Relaxed structures from a DFT study of an extra S atom in amorphous Ta36Si14N50

They can include metastable forms, forms that only their symmetry keeps from distorting, and reference structures, such as a clean host or a free molecule. Many lattices were held, and may come from another functional. Learned potentials proposed many of the starting structures, and made any amorphous part.

A cell of the glass after its guest was taken out (56 N, 16 Si and 40 Ta atoms), relaxed in r2SCAN:
112
Lattice="10.9999 0.1486 -0.1137 0.1466 11.0751 -0.1838 -0.1111 -0.1854 11.3589" pbc="T T T"
N 8.41 6.023 -0.125
Si 10.174 2.535 0.017
N 5.043 2.175 0.164
N 7.602 0.623 0.277
N 0.869 2.602 0.336
Si 2.083 3.838 0.322
N 1.45 5.413 0.335
N 9.597 9.698 0.251
N 4.547 5.211 0.368
Ta 0.525 8.821 0.595
Ta 8.712 7.838 0.749
Ta 5.87 9.117 0.667
N 2.812 0.545 1.028
Si 6.289 1.315 1.053
Ta 8.255 4.251 1.071
Ta 3.549 6.901 1.14
Ta 9.559 0.358 1.542
N 9.415 2.498 1.559
N 4.139 8.759 1.557
Ta 5.053 3.893 1.741
N 2.938 3.463 1.839
N 6.688 5.3 1.842
N 1.734 7.748 1.807
N 5.662 11.097 1.832
N 6.8 2.667 2.028
N 9.732 4.988 2.01
Ta 0.316 6.099 2.033
N 7.36 8.864 2.051
N 9.996 7.778 2.317
Ta 1.628 1.993 2.418
Ta 3.74 10.448 2.452
Si 0.589 10.51 2.898
N 8.125 0.402 2.964
Ta 7.015 7.006 2.959
Ta 10.33 3.458 3.217
Si 4.542 6.053 3.404
N 1.928 0.267 3.475
Si 7.36 1.931 3.543
Ta 6.688 10.249 3.477
Ta 2.274 7.193 3.809
Ta 2.499 4.307 3.861
N 3.019 9.088 4.039
N 6.056 8.422 4.218
N 1.079 2.728 4.281
Si 5.24 3.739 4.306
Ta 10.095 8.049 4.332
N 4.718 10.84 4.254
N 8.845 2.45 4.406
N 0.164 9.788 4.448
N 3.863 2.48 4.461
Si 0.332 5.606 4.533
Ta 9.338 0.115 4.571
N 8.263 6.729 4.574
N 8.491 9.581 4.844
Ta 2.879 0.616 5.351
Ta 5.683 1.28 5.357
Ta 4.5 8.912 5.461
Ta 1.582 9.123 5.777
Ta 4.249 5.891 5.856
Ta 7.412 8.092 5.891
N 2.868 7.485 6.015
Si 8.674 2.482 6.205
Ta 0.846 3.558 6.194
N 2.579 4.69 6.192
Ta 9.447 5.834 6.161
N 6.052 10.296 6.308
N 9.698 0.989 6.472
Ta 4.013 3.146 6.492
N 9.736 3.829 6.626
N 2.199 2.001 6.696
N 5.498 7.423 6.657
N 3.228 10.293 6.673
N 5.478 4.558 7.032
Ta 1.399 6.367 6.999
Ta 7.812 11.005 6.982
Ta 9.869 8.531 7.323
N 8.062 6.795 7.408
N 0.551 9.684 7.412
N 10.57 6.732 7.708
Si 10.546 0.23 7.818
Ta 6.492 2.614 7.829
Ta 4.771 0.325 7.895
Ta 6.206 6.072 7.988
N 9.342 10.441 8.264
N 4.425 2.426 8.395
N 0.832 3.605 8.379
N 6.712 0.674 8.715
Ta 9.964 3.952 8.692
Ta 2.2 9.885 8.744
Ta 2.186 2.19 8.758
N 0.71 0.8 8.928
N 1.865 6.343 9.041
N 3.619 8.466 9.078
Si 5.096 9.364 9.245
Ta 9.051 6.435 9.289
N 4.755 5.867 9.427
N 3.03 0.515 9.69
Si 7.487 4.085 9.652
Si 3.355 6.926 9.813
Si 7.071 8.225 9.827
Ta 4.758 3.823 9.993
N 2.845 3.387 10.246
Si 0.63 5.867 10.214
Ta 8.526 10.505 10.156
N 1.25 9.322 10.336
N 9.05 3.408 10.485
N 5.043 10.28 10.732
N 10.536 7.191 10.839
N 10.033 0.71 10.877
Ta 1.085 0.274 11.069
Si 3.928 0.581 11.172
Ta 6.22 6.039 11.177

A cell of the glass after its guest was taken out (56 N, 16 Si and 40 Ta atoms), relaxed in r2SCAN:
112
Lattice="10.9999 0.1486 -0.1137 0.1466 11.0751 -0.1838 -0.1111 -0.1854 11.3589" pbc="T T T"
N 8.346 6.112 -0.053
Si 10.169 2.596 -0.036
N 5.024 2.171 0.183
N 9.553 9.754 0.218
N 7.564 0.696 0.285
N 0.865 2.632 0.321
Si 2.088 3.86 0.29
N 4.541 5.181 0.353
N 1.479 5.457 0.35
Ta 0.49 8.864 0.602
Ta 5.821 9.126 0.669
Ta 8.662 7.918 0.793
N 2.775 0.548 1.03
Si 6.253 1.346 1.111
Ta 8.225 4.291 1.051
Ta 3.475 6.922 1.1
Ta 9.526 0.403 1.507
N 9.365 2.526 1.495
N 4.071 8.756 1.532
N 2.922 3.46 1.823
Ta 5.006 3.953 1.784
N 1.699 7.792 1.817
N 5.605 11.102 1.829
N 6.657 5.326 1.852
N 9.738 4.991 1.963
Ta 0.274 6.151 2.027
N 6.724 2.717 2.104
N 7.304 8.922 2.056
N 9.951 7.787 2.346
Ta 1.604 1.995 2.367
Ta 3.695 10.451 2.45
N 8.096 0.434 2.932
Ta 6.908 7.053 2.934
Si 0.557 10.504 2.888
Ta 10.286 3.464 3.201
Si 4.468 6.003 3.432
N 1.883 0.284 3.469
Ta 6.672 10.28 3.513
Si 7.363 1.961 3.574
Ta 2.219 7.186 3.842
Ta 2.794 4.069 3.958
N 2.979 9.097 4.058
N 1.093 2.782 4.207
N 5.982 8.458 4.199
N 4.69 10.841 4.245
N 8.892 2.379 4.423
Ta 10.032 8.064 4.38
N 0.143 9.769 4.45
Ta 9.334 0.124 4.527
N 3.979 2.494 4.464
Si 0.327 5.575 4.503
N 8.184 6.824 4.49
N 8.441 9.61 4.756
Ta 2.862 0.576 5.349
Ta 5.646 1.329 5.318
Si 6.784 3.992 5.528
Ta 4.482 8.917 5.497
Ta 1.556 9.09 5.787
Ta 9.237 5.693 5.946
Ta 4.161 5.982 5.874
Ta 7.372 8.154 5.867
N 2.802 7.483 6.023
Ta 0.88 3.514 6.188
N 2.592 4.654 6.186
Si 8.747 2.436 6.251
N 6.084 10.297 6.275
N 9.757 0.908 6.461
Ta 4.043 3.127 6.478
N 9.831 3.79 6.539
N 2.233 1.969 6.675
N 5.495 7.422 6.654
N 3.227 10.304 6.68
N 5.546 4.523 6.812
Ta 1.243 6.29 6.929
Ta 7.854 11.017 6.966
N 8.054 6.961 7.425
Ta 9.817 8.323 7.356
N 0.565 9.51 7.487
N 10.375 6.275 7.679
Si 10.567 0.091 7.797
Ta 6.56 2.647 7.789
Ta 4.835 0.321 7.885
Ta 6.302 6.033 7.968
N 9.33 10.306 8.209
N 4.477 2.402 8.385
N 0.819 3.491 8.438
Ta 10.031 4.229 8.586
N 6.763 0.591 8.742
Ta 2.217 2.137 8.741
Ta 2.199 9.851 8.761
N 0.752 0.697 8.86
N 1.802 6.35 8.999
N 3.619 8.424 9.047
Si 5.071 9.345 9.233
N 4.769 5.804 9.325
Ta 8.95 6.561 9.406
Si 7.545 4.066 9.629
N 3.006 0.508 9.724
Si 3.345 6.862 9.738
Si 7.036 8.279 9.841
Ta 4.806 3.743 10.036
Ta 8.467 10.634 10.108
N 2.865 3.376 10.224
Si 0.623 5.897 10.232
N 9.15 3.539 10.427
N 1.273 9.325 10.371
N 5.007 10.268 10.72
N 10.001 0.766 10.808
N 10.521 7.218 10.861
Ta 1.056 0.289 11.034
Si 3.913 0.574 11.193
Ta 6.187 6.07 11.157

A cell of the glass after its guest was taken out (56 N, 16 Si and 40 Ta atoms), relaxed in r2SCAN:
112
Lattice="10.9999 0.1486 -0.1137 0.1466 11.0751 -0.1838 -0.1111 -0.1854 11.3589" pbc="T T T"
N 8.392 6.035 -0.074
Si 10.189 2.537 0.057
N 5.05 2.164 0.184
N 9.571 9.7 0.233
N 7.594 0.661 0.294
N 0.886 2.612 0.333
Si 2.13 3.832 0.307
N 4.561 5.194 0.331
N 1.487 5.416 0.33
Ta 0.503 8.824 0.559
Ta 5.813 9.099 0.674
Ta 8.675 7.87 0.767
N 2.806 0.543 1.006
Si 6.276 1.324 1.086
Ta 8.237 4.248 1.114
Ta 3.507 6.87 1.088
Ta 9.534 0.348 1.533
N 4.074 8.743 1.541
N 9.404 2.489 1.583
Ta 5.052 3.914 1.759
N 1.686 7.737 1.781
N 5.631 11.087 1.824
N 2.938 3.471 1.868
N 6.665 5.324 1.862
N 9.736 4.964 2.034
N 7.313 8.867 2.045
N 6.785 2.686 2.064
Ta 0.31 6.08 2.052
N 9.942 7.73 2.325
Ta 1.629 1.997 2.411
Ta 3.708 10.44 2.448
N 8.091 0.422 2.947
Si 0.576 10.513 2.88
Ta 6.942 7.026 2.989
Ta 10.334 3.418 3.222
Si 4.464 6.037 3.371
N 1.915 0.274 3.474
Ta 6.65 10.266 3.48
Si 7.347 1.946 3.582
Ta 2.195 7.212 3.802
Ta 2.397 4.344 3.866
N 2.987 9.093 4.037
N 5.968 8.451 4.183
N 4.69 10.863 4.247
N 1.089 2.692 4.322
Ta 9.986 8.036 4.34
N 8.864 2.417 4.43
Si 5.237 3.821 4.423
N 0.133 9.746 4.41
Ta 9.319 0.085 4.527
N 3.888 2.539 4.558
Si 0.188 5.593 4.611
N 8.126 6.738 4.607
N 8.421 9.573 4.713
Ta 2.88 0.703 5.349
Ta 5.658 1.295 5.377
Ta 4.449 8.947 5.473
Ta 4.084 6.012 5.805
Ta 1.508 9.139 5.779
Ta 7.338 8.182 5.895
N 2.76 7.556 6.031
Si 8.784 2.417 6.221
Ta 0.847 3.525 6.219
N 2.55 4.715 6.225
Ta 9.121 5.686 6.264
N 6.075 10.295 6.305
N 9.75 0.897 6.448
N 5.489 7.322 6.545
Ta 4.019 3.233 6.585
N 9.835 3.749 6.668
N 7.335 4.55 6.749
N 3.2 10.36 6.654
N 2.24 2.038 6.77
Ta 1.319 6.333 6.994
Ta 7.669 -0.011 7.194
Ta 9.804 8.445 7.352
N 8.029 7.054 7.499
N 0.568 9.603 7.486
Ta 6.638 2.858 7.703
N 10.467 6.561 7.673
Si 10.554 0.158 7.83
Ta 6.265 5.864 7.811
Ta 4.815 0.376 7.913
N 9.331 10.385 8.256
N 4.536 2.436 8.37
N 0.851 3.68 8.427
Ta 2.254 9.87 8.744
N 6.731 0.621 8.755
Ta 2.11 2.206 8.799
Ta 9.975 3.963 8.764
N 0.652 0.824 8.936
N 1.837 6.351 9.015
N 3.633 8.433 9.023
Si 5.103 9.35 9.211
N 4.759 5.806 9.306
Ta 8.999 6.431 9.336
N 3.053 0.514 9.647
Si 7.5 4.066 9.725
Si 3.387 6.872 9.736
Si 7.062 8.238 9.85
Ta 4.856 3.818 9.923
Ta 8.47 10.553 10.14
N 2.905 3.33 10.25
Si 0.633 5.863 10.213
N 1.286 9.32 10.34
N 9.089 3.437 10.549
N 5.032 10.255 10.711
N 10.534 7.189 10.816
N 10.02 0.718 10.886
Ta 1.076 0.277 11.059
Ta 6.211 6.047 11.142
Si 3.937 0.583 11.154

A cell of the glass with one added S atom (56 N, 1 S, 16 Si and 40 Ta atoms), relaxed in r2SCAN:
113
Lattice="10.9999 0.1486 -0.1137 0.1466 11.0751 -0.1838 -0.1111 -0.1854 11.3589" pbc="T T T"
N 8.359 6.029 -0.064
Si 10.182 2.514 0.033
N 5.05 2.118 0.19
N 0.88 2.578 0.345
N 9.625 9.641 0.296
N 7.624 0.539 0.375
Si 2.095 3.82 0.356
N 4.564 5.167 0.372
N 1.436 5.385 0.378
Ta 0.555 8.793 0.595
Ta 5.844 9.088 0.713
Ta 8.684 7.84 0.809
N 2.798 0.513 1.055
Si 6.287 1.284 1.089
Ta 8.232 4.235 1.098
Ta 3.53 6.877 1.147
Ta 9.54 0.343 1.546
N 9.391 2.469 1.553
N 4.116 8.711 1.594
Ta 5.045 3.906 1.767
N 1.725 7.686 1.835
N 5.636 11.078 1.844
N 2.942 3.447 1.887
N 6.663 5.295 1.892
N 9.752 4.935 1.989
N 6.781 2.664 2.063
Ta 0.299 6.074 2.086
N 7.336 8.859 2.105
Ta 1.624 1.941 2.413
N 9.958 7.711 2.36
Ta 3.709 10.412 2.489
Si 0.606 10.379 2.824
N 8.119 0.379 2.98
Ta 6.918 7.001 2.992
Ta 10.398 3.401 3.16
Si 4.511 5.881 3.447
N 1.886 0.208 3.489
Ta 6.631 10.258 3.486
Si 7.404 1.947 3.551
Ta 2.239 7.166 3.84
Ta 2.489 4.248 3.89
N 2.988 9.031 4.039
N 5.967 8.463 4.224
N 8.992 2.338 4.309
N 4.672 10.891 4.259
Ta 9.565 11.097 4.309
N 1.121 2.604 4.362
Ta 10.01 7.942 4.391
N 0.162 9.628 4.371
N 3.862 2.486 4.603
Si 0.226 5.528 4.621
N 8.159 6.75 4.603
N 8.383 9.687 4.881
Ta 2.763 0.892 5.258
Ta 5.606 1.459 5.309
Si 6.007 4.244 5.353
Ta 4.433 8.978 5.489
Ta 1.503 9.111 5.809
Ta 4.057 6.057 5.853
Ta 7.341 8.149 5.899
Si 9.014 2.345 6.025
N 2.712 7.564 6.075
Ta 0.813 3.536 6.267
Ta 9.143 5.692 6.254
N 9.935 0.9 6.394
N 7.441 1.764 6.358
N 2.532 4.764 6.356
N 5.968 10.374 6.351
Ta 3.899 3.299 6.546
N 7.245 4.627 6.543
N 5.461 7.397 6.612
N 3.074 10.402 6.579
N 9.753 3.71 6.695
N 2.129 2.024 6.792
Ta 7.812 10.921 6.891
Ta 1.286 6.336 7.076
Ta 9.842 8.402 7.337
N 8.025 7.064 7.509
N 0.527 9.593 7.51
N 10.436 6.524 7.734
Si 10.543 0.156 7.85
Ta 4.52 0.378 7.818
Ta 6.393 2.894 7.766
Ta 6.225 5.927 7.864
N 9.262 10.387 8.228
N 4.345 2.474 8.373
N 0.809 3.674 8.457
Ta 2.214 9.877 8.741
Ta 2.127 2.226 8.835
Ta 9.941 3.995 8.79
N 0.653 0.802 8.958
N 3.59 8.412 9.022
S 6.625 0.767 9.067
N 1.796 6.336 9.085
Si 5.02 9.37 9.203
N 4.727 5.825 9.334
Ta 8.945 6.435 9.351
N 2.991 0.529 9.719
Si 7.44 4.09 9.671
Si 3.342 6.881 9.79
Si 6.997 8.239 9.846
Ta 4.789 3.833 9.972
Ta 8.548 10.422 10.218
N 2.864 3.371 10.297
Si 0.595 5.841 10.273
N 1.306 9.293 10.36
N 9.069 3.416 10.525
N 4.966 10.195 10.743
N 10.021 0.687 10.885
N 10.506 7.166 10.869
Ta 1.065 0.24 11.082
Si 3.92 0.545 11.194
Ta 6.192 6.048 11.151
